DFT results

With r2SCAN, we obtain for EuTl<sub>3</sub> in #194 a largest spin magnetic moment in an atom-centered sphere of 6.91 μ_B.